First-principles data

We ran PBEsol on the point defect Pt(Ag) in Y2CoAgSb2 [R3m, rhombohedral] (1/4 substitution) and found that its lattice parameter a is 4.541 Å, its lattice parameter c is 22.33 Å, its mean dopant–neighbour distance over the 8 closest atoms is 2.822 Å and its change in average atomic volume is -0.394 %.
We ran PBE on the point defect Nb(Si) in SnSiO4 [C2221, orthorhombic] (1/4 substitution) and found that its lattice parameter a is 7.621 Å, its cell length b is 7.618 Å, its lattice parameter c is 7.727 Å, its mean dopant–neighbour distance over the 4 closest atoms is 1.853 Å and its change in average atomic volume is 7.070 %.
When a (010) film of YScInN3 (about 7 Å thick (on the ordered crystal's own axes)) is calculated with PBE, the lattice parameter a is 3.343 Å, the cell length b is 9.933 Å, the average nearest-neighbor distance ⟨dNN⟩ is 2.295 Å and the thickness between the outermost atoms is 4.722 Å.
We ran PBEsol on the point defect Sb(As) (site 2 of 6) in In2GaAs3 [P3m1, trigonal] (1/18 substitution) and found that its lattice parameter a is 4.214 Å, its lattice parameter c is 20.88 Å, its mean dopant–neighbour distance over the 4 closest atoms is 2.765 Å and its change in average atomic volume is 1.331 %.
When AuAgAl [R3m, rhombohedral] is calculated with PBEsol, the lattice parameter a is 2.976 Å, the lattice parameter c is 19.39 Å, the volumetric mass density is 11.11 g/cm^3, the average nearest-neighbor distance ⟨dNN⟩ is 2.667 Å and the separation of the closest pair of atoms is 2.651 Å.
We ran PBEsol on the point defect Al(Zn) (site 3 of 3) in MgZnO2 [P3m1, trigonal] (1/9 substitution) and found that its lattice parameter a is 3.230 Å, its lattice parameter c is 15.76 Å, its mean dopant–neighbour distance over the 4 closest atoms is 1.806 Å and its change in average atomic volume is -0.079 %.
We ran PBE on the point defect Zn(Fe) in Fe2Co3 [I4/mmm, tetragonal] (10% Zn doping) and found that its lattice parameter a is 2.834 Å, its lattice parameter c is 14.19 Å, its mean dopant–neighbour distance over the 8 closest atoms is 2.495 Å and its change in average atomic volume is 0.254 %.
We ran r2SCAN on InGa3As4 [Amm2, orthorhombic] and found that its lattice parameter a is 4.082 Å, its cell length b is 8.185 Å and its lattice parameter c is 11.57 Å.
When P substituting for Si (site 6 of 7) in Ge3Si7 [Cm] (1 in 21) is calculated with LDA, the lattice parameter a is 12.74 Å, the cell length b is 3.869 Å, the lattice parameter c is 9.398 Å, the mean dopant–neighbour distance over the 4 closest atoms is 2.326 Å and the change in average atomic volume is -0.828 %.
We ran r2SCAN on the point defect Ga(Al) in B2 NiAl (12.5% Ga doping) and found that its lattice parameter a is 2.865 Å, its mean dopant–neighbour distance over the 8 closest atoms is 2.485 Å and its change in average atomic volume is 0.230 %.
We ran PBEsol on Cr2PAs [Pmn21, orthorhombic] and found that its lattice parameter a is 3.111 Å, its cell length b is 5.463 Å, its lattice parameter c is 5.985 Å, its volumetric mass density is 6.852 g/cm^3, its average nearest-neighbor distance ⟨dNN⟩ is 2.317 Å and its separation of the closest pair of atoms is 2.274 Å.
When NbWSe4 [Cm] is calculated with r²SCAN+D3(BJ), the lattice parameter a is 12.92 Å, the cell length b is 3.383 Å, the lattice parameter c is 5.857 Å, the volumetric mass density is 7.777 g/cm^3, the average nearest-neighbor distance ⟨dNN⟩ is 2.542 Å and the cell angle beta (conventional cell) is 98.72 degrees.
We ran PBEsol on the point defect S(N) in Hf4C3N [Cmmm, orthorhombic] (1/4 substitution) and found that its lattice parameter a is 6.546 Å, its cell length b is 9.244 Å, its lattice parameter c is 3.269 Å, its mean dopant–neighbour distance over the 6 closest atoms is 2.448 Å and its change in average atomic volume is 2.684 %.
We ran PBEsol on Zn2GeSiN4 [Pc, monoclinic] and found that its lattice parameter a is 5.110 Å, its cell length b is 5.342 Å and its lattice parameter c is 8.121 Å.
We ran PBEsol on the point defect Co(Ru) in RuNiAl4 [R-3m, rhombohedral] (1/4 substitution) and found that its lattice parameter a is 4.018 Å, its lattice parameter c is 19.93 Å, its mean dopant–neighbour distance over the 8 closest atoms is 2.430 Å and its change in average atomic volume is -1.460 %.
We ran PBE on the point defect Zn(Cu) in RuCuAl4 [R-3m, rhombohedral] (25% Zn doping) and found that its lattice parameter a is 4.135 Å, its lattice parameter c is 20.51 Å, its mean dopant–neighbour distance over the 8 closest atoms is 2.617 Å and its change in average atomic volume is 1.175 %.
We ran PBEsol on Ga2CS [R3m, rhombohedral] (remark: doubtful) and found that its lattice parameter a is 3.468 Å.
We ran PBE on a free-standing 2D crystal of ZnSnBr6 and found that its lattice parameter a is 6.737 Å and its thickness between the outermost atoms is 3.059 Å.
When TiN [I4/mmm, tetragonal] ((001) biaxial strain, ε∥ = +2.25%) is calculated with PBE, the lattice parameter a is 3.071 Å and the lattice parameter c is 4.211 Å.
We ran PBE on LaAl2 [I41/amd] and found that its lattice parameter a is 5.763 Å, its lattice parameter c is 8.134 Å, its volumetric mass density is 4.742 g/cm^3, its average nearest-neighbor distance ⟨dNN⟩ is 3.044 Å and its average distance from La to its 16 nearest neighbors is 3.414 Å. When LaAl2 (Fd-3m) is measured, the density is 4.74 g/cm³ (X-ray density).
We ran LDA on the point defect Fe(Pt) in Mg2PtSi [P63/mmc, hexagonal] (1/8 substitution) and found that its lattice parameter a is 4.212 Å, its lattice parameter c is 8.444 Å, its mean dopant–neighbour distance over the 3 closest atoms is 2.276 Å and its change in average atomic volume is -0.988 %.
We ran PBEsol on InGaAs2 [P3m1, trigonal] and found that its lattice parameter a is 4.147 Å, its lattice parameter c is 6.852 Å, its volumetric mass density is 5.441 g/cm^3, its average nearest-neighbor distance ⟨dNN⟩ is 2.510 Å and its average distance from In to its 4 nearest neighbors is 2.598 Å.
When Sr2HfTiO6 [I4/m, tetragonal] is calculated with PBEsol, the lattice parameter a is 5.599 Å, the lattice parameter c is 8.050 Å, the volumetric mass density is 6.549 g/cm^3, the average nearest-neighbor distance ⟨dNN⟩ is 2.095 Å and the average distance from Sr to its 12 nearest neighbors is 2.823 Å.
When the point defect Ag(Si) in GeSi2O6 [C2, monoclinic] (1/8 substitution) is calculated with PBE (remark: doubtful), the lattice parameter a is 8.917 Å and the change in average atomic volume is 2.399 %.